HISS run on trigonal BaMgCu2Si2 in P-3m1 finished: V/N = 19.7 Å³/atom
MACE-MPA-0 (machine-learned potential) run on tetragonal RbTl2NbSe4 in I-42m finished: heat of formation = -0.77 eV per atom
HSE12+SOC run on rhombohedral Li2YO6I in R-3, at 8 GPa finished: calculated minimum direct band gap = 6.038 eV
r2SCAN+rVV10 run on monoclinic CaGe2AsP in P2/m finished: calculated electronic band gap = 0.00 eV
r2SCAN+rVV10 run on ZrSn3S3Se5 in P3m1, on the lattice of TiSn3S3Se5 (remark: without LO-TO splitting) finished: highest Γ-point phonon frequency = 336 cm^-1
DFT-r2SCAN run on rhombohedral In6GaP2As5 in R3m finished: lowest zone-center optical phonon frequency (negative if imaginary) = 27.27 cm^-1, average lattice thermal conductivity at 300 K = 16.07 W m⁻¹ K⁻¹, 300 K lattice thermal conductivity (LTC) transverse to the c axis = 16.84 W m⁻¹ K⁻¹, phonon thermal conductivity along the c-axis at 300 K = 14.53 W m⁻¹ K⁻¹, average lattice thermal conductivity of the isotopically pure crystal at 300 K = 16.11 W m⁻¹ K⁻¹
DFT-PBEsol run on trigonal SrTiV2O8 in P-3m1 finished: bulk modulus K = 81 GPa
DFT-PBEsol run on tetragonal SrIrCoSi2 in I-4m2 finished: V/N = 16.7 Å³/atom